Simulation summary

Crystal, Case, Theory, Remark, "Lowest unoccupied level of the slab (after the step, with any gaseous product gone, relative to vacuum) [eV]"
α-cristobalite SiO2(101) with 4.9 single silanols per nm², "reaction O-Si(SiCl3)(OH)2* + H2O → O-Si(OH)3* + SiHCl3 (co-reactant's ligand exchange; following O-H* + Si2Cl6 → O-Si(SiCl3)Cl2* + HCl and then O-Si(SiCl3)Cl2* + H2O → O-Si(SiCl3)Cl(OH)* + HCl and then O-Si(SiCl3)Cl(OH)* + H2O → O-Si(SiCl3)(OH)2* + HCl; the grafted Si is bonded to one O of the surface; SiCl3 = trichlorosilyl), 1.63 nm² cell", HSE06-D3(BJ)//r2SCAN+rVV10, -, -1.46
Si(100)-2×1 slab with the dangling bond of every dimer atom saturated by one H, "reaction Si-H* + SiH2Me2 → Si-SiHMe2* + H2 (ligand exchange on a hydrogen-ended surface), in-plane supercell area of 1.18 nm²", r2SCAN+rVV10, "its k-points omit Γ, so the gap may be too wide", -3.27